DFT results

NbPt<sub>2</sub> on a GaN(0001) substrate was studied in r2SCAN with HSE06 band edges (remark: this method failed its lab check), where its electron injection barrier equals 0.97 eV and its hole injection barrier equals 2.19 eV.
Co<sub>2</sub>MnAl(100) [Fm-3m] deposited on SrS(100) [Fm-3m] was studied in r2SCAN+rVV10 (remark: this method failed a lab check: work of separation), where its interface separation energy equals 1.07 J/m^2.
HfB<sub>2</sub>(10-11) [P6/mmm] deposited on Hf<sub>2</sub>Si(001) [I4/mcm] was studied in r2SCAN+rVV10, where its interface separation energy equals 4.43 J/m^2, its shortest interatomic distance across the interface equals 2.46 angstrom and its work function difference (HfB<sub>2</sub> minus Hf<sub>2</sub>Si) equals 0.06 eV.
NdMg<sub>2</sub>(100) [Fd-3m] deposited on PbZrO<sub>3</sub>(001) [Pbam] was studied in r2SCAN+rVV10, where its shortest interatomic distance across the interface equals 2.11 angstrom and its interfacial dipole equals 1.44 eV.
Within r2SCAN+rVV10 with HSE06 band edges, the Ti<sub>2</sub>AlC(0001) [P6<sub>3</sub>/mmc]/AlNbO<sub>4</sub>(001) [C2/m] interface (remark: this method failed a lab check: a barrier's change between two metals on one substrate) is found to have an electron injection barrier of 0.33 eV and a hole injection barrier of 4.78 eV.
Mo on a BeTe(110) substrate was studied in r²SCAN, where its interfacial energy γ equals 1.68 J/m^2.
the SrTi<sub>x</sub>Ge<sub>1−x</sub>O<sub>3</sub> (x = 0.75)/KSbO<sub>3</sub> heterojunction on a (001) SrTi<sub>0.75</sub>Ge<sub>0.25</sub>O<sub>3</sub> substrate was studied in a dielectric-dependent hybrid with spin–orbit coupling, where its E<sub>v</sub>(SrTi<sub>0.75</sub>Ge<sub>0.25</sub>O<sub>3</sub>) - E<sub>v</sub>(KSbO<sub>3</sub>) equals 0.828 eV, its calculated band gap of SrTi<sub>0.75</sub>Ge<sub>0.25</sub>O<sub>3</sub> equals 3.645 eV and its calculated band gap of KSbO<sub>3</sub> equals 1.797 eV.
La<sub>3</sub>Sn<sub>7</sub> on an InP(001) substrate was studied in r2SCAN with HSE06 band edges (remark: this method failed its lab check), where its electron injection barrier equals -0.21 eV and its hole injection barrier equals 1.55 eV.